Calculated properties

## InGa2As3 (Cm)
DFT-r2SCAN results
total energy minus that of the Pm configuration in which 50% of pairs are unlike: 7.248 meV atom⁻¹